DFT results

| crystal | symmetry | functional | result |
|---|---|---|---|
| BiMn₄Sb₃ | Pmm2 | r2SCAN+SOC | orbital magnetic moment of bismuth with spins along the b axis 0.063 μB; Bi orbital moment for magnetization along the a axis 0.063 μB |
| MnCeCl₆ | C2/m | r2SCAN+SOC | mL(Mn) with the spin axis along [1 0 0.98] 0.004 μB; orbital magnetic moment of manganese with spins along the b axis 0.005 μB |